First-principles data

Within r2SCAN+SOC, Co5Mo3 in P4/mmm (remark: not the ground state) is found to have a largest local spin magnetic moment μ_spin of 1.657 Bohr magnetons and a maximum on-site orbital magnetic moment (absolute value) of 0.072 Bohr magnetons.

Within HSE06, La2VNiO6 in R-3 (ε_biax = -1% in the (0001) plane) (remark: not the ground state) is found to have a largest local spin magnetic moment μ_spin of 1.688 Bohr magnetons.

SrInVF6 in P312 was studied in PBEsol, where its largest local spin magnetic moment μ_spin equals 1.849 Bohr magnetons.

Within LMBJ, TiMnO4 in P2_1/c is found to have a largest local spin magnetic moment μ_spin of 2.510 Bohr magnetons.